Computed values

| compound | system | method | remark | result |
|---|---|---|---|---|
| the reaction SiH3* → SiH2* + H* on Si-terminated tetragonal WSi2(112) | - | r2SCAN+rVV10//rev-vdW-DF2 | the same calculation in rev-vdW-DF2 missed its lab check; no saddle, as the path falls straight to the products | peak energy of the proposed reaction pathway with respect to the adsorbed reactant 0.19 eV |
| Al(CH₃)Cl* → AlCl* + CH₃* on Ru(0001) | - | RPBE//rev-vdW-DF2 | no saddle was found on the path | peak energy of the proposed reaction pathway with respect to the adsorbed reactant 0.27 eV |
| reaction O2* → 2 O* on Ru/Si-terminated CsCl-type RuSi(110) | - | rev-vdW-DF2 | this method missed its lab check; it probably has a faster way to split; no saddle was found on the path | peak energy of the proposed reaction pathway with respect to the adsorbed reactant 0.00 eV; E_max(proposed path) − E(gas-phase reactant) -1.60 eV |
| the reaction Ni(CH3C(O)CC(CH3)O)(acac)* → Ni(acac)* + CH3C(O)CC(CH3)O* on Al/Ni-terminated NiAl(110) | acac: acetylacetonate | rev-vdW-DF2 | this method missed its lab check; no saddle was found on the path | peak energy of the proposed reaction pathway with respect to the adsorbed reactant 0.25 eV |
| the reaction O3* → O2* + O* on Rh(211) | - | RPBE//rev-vdW-DF2 | it probably has a faster way to split; no saddle, as the path falls straight to the products | peak energy of the proposed reaction pathway with respect to the adsorbed reactant 0.51 eV; E_max(proposed path) − E(gas-phase reactant) -1.87 eV |
| reaction Co(tmeda)* → Co* + tmeda* on Al/Co-terminated CoAl(110) | tmeda: tetramethylethylenediamine | optB88-vdW//rev-vdW-DF2 | the same calculation in rev-vdW-DF2 missed its lab check; the program warned about an electronic state; no saddle was found on the path | peak energy of the proposed reaction pathway with respect to the adsorbed reactant 1.45 eV |
| Mo(CO)₆* → Mo(CO)₅* + CO* on Mo(321) | - | optB88-vdW//rev-vdW-DF2 | the same calculation in rev-vdW-DF2 missed its lab check; no saddle, as the path falls straight to the products | peak energy of the proposed reaction pathway with respect to the adsorbed reactant 0.32 eV; E_max(proposed path) − E(gas-phase reactant) -4.63 eV |
| Mo(CO)₃* → Mo(CO)₂* + CO* on hex. MoSi₂(101̄1) (Si-term.) | - | RPBE//rev-vdW-DF2 | no saddle, and the path may rise further; the top lies below the separated reactants or products | peak energy of the proposed reaction pathway with respect to the adsorbed reactant 0.46 eV |